Simulation summary

Within HISS + transition-state theory with r2SCAN prefactors, O-site vacancy in 2:1 Ga:Zn amorphous oxide (cation atomic ratio) (168-atom sample no. 2) (remark: a learned potential made the glass; not checked against measurements) is found to have a common logarithm of the defect's diffusion coefficient in cm² s⁻¹, charge state +2, 100 °C of -26.4 and a common logarithm of the defect's diffusion coefficient in cm² s⁻¹, charge state +2, 200 °C of -20.9.
Within binary-encounter-Bethe (BEB) theory on G0W0 levels//ωB97X-D3(BJ), gaseous Mo(CO)3(PMe3) (name: tricarbonyl(trimethylphosphine)molybdenum) (remark: not checked against measurements) is found to have a total ionization cross section at an incident electron energy of 8 eV of 0.428 Å², a total ionization cross section at an incident electron energy of 10 eV of 1.72 Å², a total ionization cross section at an incident electron energy of 12 eV of 3.15 Å², a total ionization cross section at an incident electron energy of 15 eV of 5.77 Å², a total ionization cross section at an incident electron energy of 20 eV of 12.2 Å² and a total ionization cross section at an incident electron energy of 30 eV of 21.2 Å².
Substitutional S on the O site next to substitutional Zr on the Hf site (S_O–Zr_Hf) in monoclinic HfO2 (P2_1/c, monoclinic) (charge +2, on the O site with 3 Hf at 2.04 to 2.14 Å) was studied in r2SCAN, where its q_Bader(O) for one atom 3.1 Å from the defect center equals -1.34 e, its q_Bader(Hf) for one atom 3.2 Å from the defect center equals 2.63 e, its average net Bader charge of 3 oxygen atoms at a distance of 3.3 Å from the defect centre equals -1.32 e, its Bader charge on a single O atom at 3.4 Å from the defect centre, the lower of 2 distinct values there equals -1.33 e, its Bader charge on a single O atom at 3.4 Å from the defect centre, the higher of 2 distinct values there equals -1.27 e and its q_Bader(O) for one atom 3.8 Å from the defect center equals -1.28 e.
Within ωB97M-V/SMD//B3LYP-D4, the aqueous oxidation of the Ge-Ge bond of GeH2(GeH3)-GeH3 (a cluster model of germanium) by HO2⁻ (1 further explicit water, etchant at 1 mol/L, one-step oxidation) (remark: this method missed its lab check; the change with temperature is unreliable; with so few waters the barrier may be far off; ωB97M-V's barriers for Ge and SiGe are far above those from measured etch rates) is found to have a Δ‡G at 80 °C (greatest increase from the reactants or any preceding local minimum) of 121.4 kJ mol⁻¹ and a log10 of the Eyring rate constant per bond (s⁻¹) at 80 °C and 1 M etchant of -5.1.
Within HSE06, interstitial O near the interface of Al2O3 on cation-terminated In0.5Ga0.5As(001) (0.8 Å into the In0.5Ga0.5As from interface 2, the lower cation-terminated (001) face of In0.5Ga0.5As against Al2O3, bonded to 1 As + 1 In at charge 0, bonded to 1 Ga + 2 In at charge -2) (remark: one site in one model; one charge is only metastable; this method missed its lab check) is found to have a thermodynamic charge-state transition energy (0/-1) from the valence band top of In0.5Ga0.5As of 1.78 eV, a depth of the (0/-1) level below the In0.5Ga0.5As conduction band minimum of -1.26 eV, a (0/-1) charge transition level above the a-Al2O3 VBM of 3.70 eV, an E_c − E(0/-1), amorphous Al2O3 of 1.73 eV, a thermodynamic charge-state transition energy (0/-2) from the valence band top of In0.5Ga0.5As of 0.82 eV and a depth of the (0/-2) level below the In0.5Ga0.5As conduction band minimum of -0.30 eV.
Within optB88-vdW//rev-vdW-DF2, the reaction Co(acac)2* → Co(acac)* + acac* on Al/Co-terminated CoAl(110) (acac: acetylacetonate) (remark: the same calculation in rev-vdW-DF2 missed its lab check; the program warned about an electronic state) is found to have an activation barrier relative to the adsorbed reactant of 1.32 eV.
Within r2SCAN, substitutional C on the O site next to the O vacancy (C_O–V_O) in monoclinic Ga2O3 (on the O site with 3 Ga neighbours at a mean 1.91 Å and the O site with 4 Ga neighbours at a mean 2.01 Å, net spin 1 μB at charge -1 and 0 μB at charge -2, in a metastable form at charge -2) (remark: one charge is never the lowest (negative U); this method missed its lab check) is found to have an E(−1/−2) - E_VBM of 2.99 eV and an E_CBM - E(−1/−2) of 0.03 eV.
The Ge vacancy (V_Ge) in rutile GeO2 (net spin 2 μB at charge -2 and 1 μB at charge -3) was studied in DD-r2SCAN, where its ΔQ (-2/-3) equals 2.34 amu^½ Å and its maximum atomic displacement between charge states -2 and -3 equals 0.17 angstrom.
A free-standing 0.8 nm thick (110) film of orthorhombic TiSi2 (Cmcm, orthorhombic) (14 atomic layers, both faces Si-terminated and cut 0.40 Å above the next Si layer, 300 K, current along [1-10]) was studied in PBEsol on rescaled r2SCAN geometries (remark: not checked against measurements), where its ballistic conductance per unit width equals 4.07 G₀/nm, its G_ballistic/A equals 0.398 ×10¹⁵ S/m², its per-area ballistic conductance ratio (G/A)/(G/A)_bulk equals 1.58 and its ratio of electrical conductivity to that of the bulk for a common constant relaxation time equals 1.12.
Within rev-vdW-DF2, SiFI3* dissociation to SiI3* + F* over the hexagonal MoSi2(10-11) surface with Si termination (remark: not checked against measurements; the surface itself rearranges; an adsorbate has partly split) is found to have a surface reaction energy ΔE, each adsorbate in its own cell of -0.98 eV.
Within RPBE//rev-vdW-DF2, the reaction (CH3)2NNH2* → N(CH3)2* + NH2* on Ir(111) precovered with 1.9 hfac per nm² (1.61 nm² cell, hfac: hexafluoroacetylacetonate) (remark: the clean surface's cell may differ in width) is found to have a change in transition-state energy from the clean surface, with both energies relative to the gas of 0.20 eV.
the gas-phase protolysis Co(tmeda)Cl2 + (CH3)3CNH2 → Co((CH3)3CNH)(tmeda)Cl + HCl (tmeda: tetramethylethylenediamine) was studied in ωB97X-D3(BJ), where its reacting Co-Cl bond length in reactant 1 equals 2.21 angstrom, its Mayer bond order in reactant 1 of the Co–Cl bond involved in the reaction equals 0.85, its q_Hirshfeld(Co) in the first reactant equals 0.26 e, its reacting H-N bond distance in reactant 2 equals 1.02 angstrom and its Mayer bond order of the second reactant's reacting hydrogen–nitrogen bond equals 0.99.
An ordered monolayer of the thiol C11H25NS (R-SH → RS* + ½ H2, R = 11-aminoundecyl) on bare NiAl(110) (3.46 molecules per nm², 2 per cell) was studied in optB88-vdW on rev-vdW-DF2 geometries (remark: not checked against measurements), where its reaction energy per molecule relative to the uncoated surface and gas-phase molecules (negative = favorable) equals -2.49 eV.
Within r2SCAN, La-doped polar orthorhombic Hf0.5Zr0.5O2 (Pca2₁) with La on 12.5% of cation sites and charge-compensating vacancies on 3.12% of O sites ((001) film at 0% biaxial strain, one quasi-random Hf14Zr14La4O62 cell, uniform polarization reversal with oxygen crossing the cation planes, through Pbcm) (remark: not checked against measurements; includes an atom's hop to another site) is found to have a transition-state energy for polarization switching, relative to the initial polar state of 181.1 meV per formula unit, an E_reversed − E_initial (dopants fixed in place) of 53.6 meV per formula unit and a P_s along c (ΔP/2) of 74.2 μC/cm2.
An In atom (bonded to 6 O; 3.69 Å from the defect) at interstitial H (charge -1; as a hydroxyl; nearest metals In at 2.6 Å, In at 2.7 Å, In at 3.2 Å, In at 3.2 Å and In at 3.4 Å) in amorphous In-Zn-O with In:Zn = 1:1 was studied in HSE06 on r2SCAN geometries (remark: such values missed their lab check, which had only other elements; a learned potential made the glass; it may ionize in a larger cell; metals trap two of the electrons, and in HSE06 such forms are almost never as stable as charge +1), where its ¹¹⁵In quadrupole coupling C_Q (eQV_zz/h) equals -213 MHz.
A surface Al atom (bonded to 3 O, and to C of the adsorbate; level with the adsorbate-free surface's top heavy atom) beside reacted SiMe3(NMe2) (split into C4H12NSi (on Al and O) and CH3 (on Al)) on pristine am-Al2O3 surface (coverage 0.90 per nm²) was studied in PBEsol ΔSCF on r2SCAN+rVV10 geometries (remark: its lab check passed, but had no case like this; one small patch, and a learned potential made the glass; other products may be lower), where its aluminum 2p3/2 core-electron binding energy shift (ΔCEBE) from the same level in the substrate equals -0.94 eV.
Within r2SCAN, an O atom (bonded to 1 Ga and 3 Zn; 3.57 Å from the defect) at interstitial H (charge -1; as H on metal; nearest metals Zn at 1.6 Å, Zn at 1.7 Å, Ga at 3.0 Å, Ga at 3.1 Å and Zn at 3.6 Å) in amorphous multicomponent oxide with In, Ga and Zn cations in a mole ratio of 1:1:4 (remark: not checked against measurements; a learned potential made the glass; usually not the lowest form at this charge; without the cell's charged background, about 0.2 eV higher per unit of positive charge; with the core hole its sign may differ) is found to have an O 1s XPS binding energy shift (initial-state approximation) referenced to the mean of all O sites in the defect-free film of 0.35 eV and an initial-state chemical shift of the O 1s XPS binding energy from the same atom's defect-free value of 0.03 eV.
An O atom (bonded to 2 In and 2 Zn; 3.10 Å from the defect) at two interstitial H from a split H2 (charge 0; as one H on metal and a hydroxyl; the metals nearest to either H are Zn at 1.6 Å, Zn at 1.9 Å, Ga at 2.3 Å, Zn at 2.5 Å and In at 2.7 Å) in amorphous In-Ga-Zn oxide (In:Ga:Zn = 3:1:2) was studied in HSE06 on r2SCAN geometries (remark: such values missed their lab check; a learned potential made the glass; includes a lasting rearrangement of the glass), where its ¹⁷O NMR quadrupolar coupling parameter C_Q equals -2.04 MHz.
Within r2SCAN, an In atom (with a share of the trapped electrons; neighbours O at 2.11, 2.14, 2.26 and 2.27 Å; nearest metal In at 3.11 Å; 1.75 Å from the defect) at an O vacancy with one H 3.1 Å away (charge -1; as H on metal; the missing O was bonded to 4 In; the metals nearest to the vacant site are In at 1.7 Å, In at 1.9 Å, In at 2.2 Å, In at 3.1 Å and In at 3.7 Å) in amorphous multicomponent oxide with In, Ga and Zn cations in a mole ratio of 10:1:1 (remark: such values missed their lab check, which had only other elements; a learned potential made the glass; it may ionize in a larger cell; metals trap two of the electrons, and in HSE06 such forms are almost never as stable as charge +1) is found to have a ¹¹⁵In quadrupole coupling C_Q (eQV_zz/h) of 317 MHz and a quadrupole asymmetry parameter η of 0.71.
Within r2SCAN, an In atom (bonded to 6 O; 3.75 Å from the defect) at interstitial H (charge -1; as H on metal; nearest metals Ga at 1.7 Å, In at 1.8 Å, Ga at 2.7 Å, In at 3.1 Å and Ga at 3.3 Å) in amorphous In-Ga-O with In:Ga = 1:1 (remark: such values missed their lab check, which had only other elements; a learned potential made the glass; usually not the lowest form at this charge; includes a lasting rearrangement of the glass) is found to have a ¹¹⁵In quadrupole coupling C_Q (eQV_zz/h) of -143 MHz and a quadrupole asymmetry parameter η of 0.43.
Within RPBE, substitutional Cl on the S site next to a H interstitial (Cl_S–H_i) in 2H-WS2 (2H polytype, at the measured lattice, charge -1, Cs symmetry) is found to have an average distance between the defect H atom and 2 neighboring W atoms of 1.818 angstrom.
Within HSE06, a W interstitial (W_i) in rutile MgF2 (P4_2/mnm, tetragonal) (remark: a lower state may be missing; a charge may not be stable; this method missed its lab check on levels) is found to have a ZPL energy for hole capture by the +2 charge state of 6.04 eV, a Franck-Condon shift d_FC for capture of a hole by a center of charge +2 of 3.08 eV, an avg. phonon energy (h⁺ capture at q = +2) of 48 meV, a classical NMP hole-capture barrier (initial charge state +2) of 0.71 eV, a PL peak position for radiative hole capture by the +2 charge state of 2.96 eV and a 300 K emission peak width (FWHM) for capture of a VBM hole by the +2 charge state of 1.06 eV.
Within r2SCAN on r2SCAN+rVV10 geometries, an F atom (bonded to Mo, and to Si of the surface; one of 3 alike) of intact adsorbed MoF6 on clean CoSi2(111) surface with Si–Co–Si trilayer termination (coverage 0.91 per nm²) (remark: partly dissociated, with a bond stretched by over 18%; at best metastable, as a reacted form is lower) is found to have a ground-state Bader charge of F of -0.87 e, a Q_Bader of F (final state, incl. core-hole charge) of -0.11 e, a screening electrons gained by the adsorbate with the core hole (Bader count, which overstates charge transfer) of 0.53 and a range of initial-state F 1s core-level shifts among like atoms (max − min) of 0.14 eV.
Within r2SCAN on HSE06 geometries, Mg on Hf's site next to Ti on Hf's site in HfZrO4 (Pc) (polar orthorhombic phase, Hf and Zr in alternate (001) planes, charge -1, spin 1/2, about C1 symmetry, nucleus: O with 2 Hf at 2.02 to 2.21 Å and 1 Zr at 2.16 Å, 2.64 Å from the atom with the most spin) (remark: this charge is never the stable one) is found to have an electric quadrupole interaction constant eQV_zz/h of O-17 of 1.69 MHz and a Voronoi spin population of the atom of 0.076 electrons.